La4Ni3Sn8 in Pmm2, No. 25 | GGA-PBE | lattice parameter a 4.560 Å | b-axis lattice constant 4.566 Å | lattice parameter c 18.06 Å